Calculated properties

compound  symmetry  case  theory  result
ZrHg  Pm-3m  no spin  DFT-r2SCAN  G-modulus 42 GPa; E-modulus 112 GPa
BiIrSe  Pca21  -  DFT-r2SCAN  calculated bandgap energy 0.73 eV
Rb2MnCl5  P4/mmm  -  r²SCAN linear response, Monte Carlo  Néel temperature from linear-response theory 79 K
TlAu(NO2)2  P-1  -  DFT-r2SCAN  total magnetic moment per atom 0.00 Bohr magnetons per atom